Calculations on Mn2Fe4CoNi5 (space group Pmm2) (+1% uniaxial deformation along [010]) with HSE06 hybrid DFT yield a computed band gap of 0.0 eV.